Compound  Space group  Case  Method  Remark  Result
Ni4 Rh1(100) surface  I4/m  d_slab = 8.4 Å  r2SCAN+rVV10  -  DOS within ~0.2 eV of EF 1.081 states/eV per atom; spin polarisation in the vicinity of the Fermi level -71.51 %; maximum atom-resolved spin moment 0.974 μB
ScNbPd14  P4/mmm  -  HSE06  -  DOS within ~0.4 eV of EF 0.592 states/eV per atom
Ni2 S3 Sn1  P-3m1  -  rev-vdW-DF2  doubtful  maximum atom-resolved spin moment 0.231 μB
Ba1 Ga2 Ni1(001) surface  Cmcm  d_slab = 14.1 Å  HSE06  -  DOS within ~0.2 eV of EF 0.495 states/eV per atom
SnPbSb2O4Cl2  Amm2  -  PBEsol  -  low-frequency dielectric constant 31.7
C1 Mo1 Ti1  R3m  substitutional Nb on the Mo site (Nb_Mo) (site 2 of 2), 1/8 substitution  MACE-MPA-0 (machine-learned potential)  -  ΔE_sub -0.34 eV
Rb3Cd2Cl7  I4/mmm  -  HISS+SOC  -  calculated energy band gap 4.53 eV
shcherbinaite (V2O5)  -  substitutional Fe on the vanadium site (Fe_V), 1/8 substitution  r2SCAN  doubtful  ΔE_sub 5.55 eV
Lu1 Sn2 Zn1  P4/nmm  -  HSE06  -  DOS within ~0.2 eV of EF 0.338 states/eV per atom
Ba1 Pd1 Te1  -  slab model of the (110) surface, thickness t ≈ 11 Å (ordered-cell indices), Sr substitution at the outermost Ba sites  HISS  -  VBM depth below vacuum 4.16 eV
Al2 In1 Pd8(100) surface  C2/m  d_slab = 19.3 Å  r2SCAN  -  DOS within ~0.2 eV of EF 0.388 states/eV per atom
Pt3 S8 Sn1  P2/m  nanosheet, 2 layers thick  r2SCAN  -  VBM depth below vacuum 6.34 eV
Ge2 S3 Se5 Sn2  -  substitutional In on the Ge site (In_Ge) (next to 2 S and 4 Se) in a sheet, 1/4 substitution  r2SCAN+rVV10  -  calculated width of the largest electronic gap close to EF 0.694 eV; calculated gap between the highest occupied and lowest unoccupied levels 0.000 eV
Ge1 Hf1 Pt1  Pnma  substitutional As on the Ge site (As_Ge), 1/8 substitution  r2SCAN  -  a 6.621 Å; cell parameter along the b axis 3.963 Å; unit-cell edge length c 7.662 Å; average nearest-neighbor distance at the 9-coordinate dopant site 2.713 Å; change in cell volume per atom 0.161 %
TiAuAl  I4mm  (110) surface, 4.1 Å film  r2SCAN+rVV10  doubtful: it includes the strain energy of another functional's geometry  E_surf 1.73 J/m^2
Ag2 Sr1 Zn1  R-3m  -  PBEsol  -  frequency of the lowest Γ-point optical mode (negative values denote imaginary frequencies) 61.37 1/cm
Y2Ni3  Cmce  (110) surface, 6.6 Å film  PBEsol  -  vacuum work function 3.45 eV
Ca1 Ni4 O8  R-3m  substitutional Co on the Ni site (Co_Ni) (site 1 of 2), 1/8 substitution  r2SCAN  doubtful: it includes the strain energy of another functional's geometry  ΔE_sub -0.71 eV
HfNbCSn  P63mc  (10-10) surface, 8.4 Å film  r2SCAN  -  calculated energy band gap 0.00 eV
InAl4As2Sb3  Cm  -  PBEsol  -  polycrystalline longitudinal sound velocity 4.657 km s⁻¹; polycrystalline shear wave velocity 2.591 km s⁻¹; Debye temperature ΘD from the average sound velocity 285.2 K
S1 Te1 W1  -  substitutional I on the S site (I_S) in a sheet, 1/12 substitution  rev-vdW-DF2  doubtful  vacuum work function 3.87 eV
Ga1 Hf1 Pd1 Ru1  I-4m2  -  PBEsol  -  frequency of the lowest Γ-point optical mode (negative values denote imaginary frequencies) 133.3 1/cm
Ca2SiTeSe3  Amm2  -  PET-OMat-S (machine-learned potential)  -  mean atomic volume 28.8 Å3/atom
Ge5 Te6  C2/m  -  OFR2  -  DOS within ~0.4 eV of EF 0.466 states/eV per atom